First-principles data

Task: estimate the DD-RSH-CAM result for Ni on Ge's site in GeSi3 (P-4m2) (an ordered alloy) (remark: this charge state isn't settled).
Answer: distance from the Ni atom to its nearest neighbour, Si (charge +1) 2.42 Å and displacement of the Ni atom from the lattice site (charge +1) 0.13 Å